the uncharged aqueous species [Cr(C₄H₃O₆)(H₂O)₃] (octahedral, quartet, ligand bound by 1 alcohol O and 2 carboxyl O, protonated at alcohol O; ligand, in any protonation state: L-tartrate) was studied in B3LYP-D4/C-PCM with 12 explicit outer waters, where its mean bond length from Cr to the ligand's alcohol O equals 1.910 Å, its average distance from chromium to the coordinated carboxyl oxygen equals 1.972 Å, its Cr–water bond distance (avg.) equals 2.034 Å, its number of solute–outer water hydrogen bonds with the solute as donor equals 6 and its count of accepted hydrogen bonds from outer-sphere water equals 6. Within rev-vdW-DF2, the elementary step CH₃CH(CH₃)OH* ⟶ CH₃CH(CH₃)O* + H* on a Ru(0001) surface precovered with 2,4-dimethylpentadienyl (C7H11) at 1.3 nm⁻² (1.59 nm² cell, dmpd: 2,4-dimethylpentadienyl) is found to have a dTS(O-H), breaking bond of 1.42 Å, a magnitude of the TS imaginary frequency with the slab atoms held fixed of 1160 cm-1, a net Bader charge of the adsorbate at the transition state of -0.40 e and a zero-point vibrational energy correction to the forward reaction barrier of -0.23 eV. Within PBE0-D3(BJ)/SMD//B3LYP-D4, the aqueous cleavage of the Ta-O bond of TaO(OH)2-OTaO(OH)2 (a cluster model of Ta2O5) by acid hydrolysis with H3O⁺ (2 further explicit waters, etchant at 1 mol/L, hydrolysis) (remark: this method missed its lab check; rough, as its top isn't a saddle; the metal has fewer neighbors than in many solids, so may react far more easily than its film; the metal may hold too few waters; ωB97M-V's barriers on metals are below measured ones; forms with a further bridge, which can be much lower, were left out) is found to have a Gibbs energy of activation at 25 °C taken as the largest increase from the reactants or any preceding minimum of 48.4 kJ mol⁻¹ and a log10 of the pseudo-first-order Eyring rate constant per bond in s⁻¹ at 25 °C and 1 mol/L etchant of 4.3. An O atom (bonded to 1 In, 1 Ga and 1 Zn; 3.23 Å from the defect) at an O vacancy with one H 3.7 Å away (charge -1; as H on metal; the missing O was bonded to 1 In, 1 Ga and 2 Zn; the metals nearest to the vacant site are Zn at 1.6 Å, In at 2.0 Å, In at 2.2 Å, Zn at 2.3 Å and Ga at 3.0 Å) in amorphous In-Ga-Zn-O (In:Ga:Zn = 4:2:3) was studied in r²SCAN (remark: not checked against measurements; a learned potential made the glass; it may ionize in a larger cell; metals trap two of the electrons, and in HSE06 such forms are almost never as stable as charge +1; without the cell's charged background, about 0.2 eV higher per unit of positive charge; with the core hole its sign may differ), where its O 1s BE shift (initial state only) vs. mean O BE of the defect-free film equals -0.33 eV and its initial-state contribution to the O 1s binding energy shift, referenced to the same atom with no defect present equals 0.17 eV. Within HSE06, Ti_Al–Hᵢ in wurtzite aluminum nitride (P6₃mc) (charge -1, spin 1/2, about Cs symmetry, nucleus: Al with 4 N at 1.85 to 1.91 Å, 3.25 Å from the atom with the most spin, mean of 2 alike) (remark: the isotropic part lacks core polarization) is found to have a ²⁷Al isotropic hyperfine coupling constant of 2.98 MHz and an axial part b of the aluminum-27 hyperfine interaction (A∥ = A_iso + 2b) of 0.56 MHz. The etch step Cl2(g) → Cl (on a further Ge) + Cl (on the site's own Ge and its neighbour Ge), with the surface's Ge-Ge and Ge-Ge (the named bond) parted (the first reaction of Cl2 near the Ge-Ge chain bond of (*Ge)(*GeH)2GeCl) on (110) surface of germanium with every outermost atom terminated by a single hydrogen atom (1.36 nm² cell) was studied in r²SCAN+rVV10, where its ΔZPE‡ (relative to the adsorbed state) equals -0.01 eV, its vibrational zero-point correction to the saddle-point energy relative to the infinitely separated reactants equals 0.01 eV, its ΔZPE for reactant adsorption equals 0.02 eV and its ΔE_ZPE for forming the product from the separated reactants equals 0.03 eV. Co on Hf's site in HfSiO4 (I41/amd) (charge -1, spin 2, about C2v symmetry, nucleus: O with 1 Si at 1.63 Å, 1 Co at 2.03 Å and 1 Hf at 2.23 Å, 2.03 Å from the atom with the most spin, mean of 2 alike) was studied in r²SCAN on HSE06 geometries, where its local spin population from Voronoi analysis equals 0.100 electrons. Within r²SCAN-D4//ωB97X-D3(BJ), gaseous V(NtBu)F3 (name: (tert-butylimido)trifluorovanadium) (remark: not checked against measurements) is found to have a vertical EA of 0.67 eV, an EA_adiab of 1.58 eV and an anion VDE of 2.23 eV. Within r²SCAN+rVV10, a 3-atom Pd cluster on β-Si₃N₄(101̄0) with 4.5 NH₂ and 4.5 NH per nm² (unreacted with the surface) (remark: this method missed its lab check; may include a change of the surface itself; the flat form isn't level) is found to have an E(heaped or upright) − E(flat-lying) of 0.02 eV. Within harmonic transition-state theory on optB88-vdW//rev-vdW-DF2, (CH₃)₂NNH₂* dissociating to CH₃N(CH₂)NH₂* + H* on Rh(111) at 2.5 Me-amd/nm² (1.57 nm² cell, Me-amd: N,N'-dimethylacetamidinate) (remark: the same calculation in rev-vdW-DF2 missed its lab check on clean surfaces' barriers; may be too fast, as any rise to the separated fragments isn't counted) is found to have a log₁₀ of the forward rate constant kf (s⁻¹) at 200 °C of 6.6, a log₁₀ of the forward rate constant kf (s⁻¹) at 300 °C of 7.7 and a log₁₀ of the forward rate constant kf (s⁻¹) at 400 °C of 8.5. The band of the symmetric C-H stretch of CH3 bonded to N (5 modes per cell) at the reacting site after the step Hf(NMe2)4 → Hf(NMe2)3* + NMe2* on Ir(111) (clean) (1.0 nm² cell) was studied in rev-vdW-DF2 (remark: such values missed their lab check in r2SCAN+rVV10; the product may have lower forms), where its intensity-weighted mean harmonic frequency equals 2840 cm-1. crystalline GaAlAs₂ (P-4m2) with 6.8×10²⁰ cm⁻³ of Be impurities at 6.25% Al-site occupancy (ordered alloy, periodic array of neutral dopants, at the undoped r2SCAN lattice, no spin-orbit coupling) was studied in r²SCAN (remark: not checked against measurements), where its rms hole–defect scattering matrix element of the dopant multiplied by supercell volume Ω, for q = 0.55 Å⁻¹ at 0.21 eV from the valence band maximum equals 9 eV Å³. The band of the rock of CH3 bonded to O (4 modes per cell) at the reacting site after the step Si-H* + SiPh(OMe)3 → Si-SiPh(OMe)2* + MeOH on Si(100)-(2×1), with one H on each dimer atom (1.2 nm² cell) was studied in rev-vdW-DF2 (remark: not checked against measurements; the product may have lower forms), where its infrared band strength per cell for out-of-plane polarisation equals 0.7 km/mol. gaseous TaPhF4 (name: tetrafluoro(phenyl)tantalum) was studied in G0W0@ωB97X-D3(BJ)//ωB97X-D3(BJ) (remark: not checked against measurements), where its electron binding energy of occupied level 1, numbered downward from the highest with degenerate levels taken together equals 9.8 eV, its electron binding energy of occupied level 2, numbered downward from the highest with degenerate levels taken together equals 11.3 eV, its electron binding energy of occupied level 3, numbered downward from the highest with degenerate levels taken together equals 12.7 eV, its electron binding energy of occupied level 4, numbered downward from the highest with degenerate levels taken together equals 13.1 eV, its electron binding energy of occupied level 5, numbered downward from the highest with degenerate levels taken together equals 14.0 eV and its electron binding energy of occupied level 6, numbered downward from the highest with degenerate levels taken together equals 14.5 eV. Within r²SCAN, C-doped InSb (F-43m, 2.3×10²⁰ cm⁻³, 1.56% of In sites substituted) (periodic array of neutral dopants, at the undoped r2SCAN+rVV10 lattice, site symmetry -43m) (remark: not checked against measurements) is found to have a mean C nearest-neighbour bond length of 2.347 Å, an off-site displacement of the carbon atom of 0.00 Å and a mean NN distance dNN of the replaced atom (undoped host) of 2.824 Å. initially bare anatase TiO2(001), after adsorbing 0.8 HCl per nm² (1.28 nm² cell) was studied in r²SCAN+rVV10 (remark: a rebuilt layer, which a real surface needn't reach; from a provisional projection; the starting surface has a lower form), where its baseline mean ICOHP per surviving O–Ti back bond, prior to modification, surface O that goes on to bond 1 added H equals -7.91 eV and its mean ICOHP of remaining oxygen–titanium back bonds after the modification at surface O attached to 1 added H equals -7.18 eV.